Calculated properties

* alpha-cristobalite SiO2 (101) surface carrying 4.9 × 10¹⁴ single silanols/cm², band of the wag of OH2 bonded to Mg (mixed with the rock of OH2 bonded to Mg; skeletal bend at Si bonded to four O; one mode per cell) at the reacting site before the step Mg-O-H* + Hf(NMe2)4 → Mg-O-Hf(NMe2)3* + HNMe2 (earlier: MgCp2 binds at O-H and loses Cp as CpH, then H2O replaces the grafted group's Cp with OH, releasing CpH), 1.6 nm² cell: r²SCAN+rVV10 (remark: not checked against measurements; other bonds also changed, which the equation doesn't show) integrated IR absorption intensity per cell, polarised along the surface normal 27 km/mol
* otherwise hydrogen-terminated Si(110) surface, band of the Si-H stretch of SiH bonded to three Si (2 modes per cell) beside the reacting site before the step AsH3(g) → AsH2* + H* (at two bonded surface atoms (bare Si and bare Si)), 1.3 nm² cell: DFT-PBEsol (remark: not checked against measurements) integrated IR absorption intensity per cell, polarised along the surface normal 16 km/mol
* (0001) surface of β-Si3N4 bearing 6.0 NH2 and 6.0 NH per square nanometer, band of the antisymmetric B-H stretch of BH2 bonded to B and N (2 modes per cell) at the reacting site after the step N-H* + B2H6 → N-B2H5* + H2, 1.5 nm² cell: DFT-PBEsol (remark: not checked against measurements; the product may have lower forms; rough, from few k-points) I_IR per cell (in-plane, x + y) 330 km/mol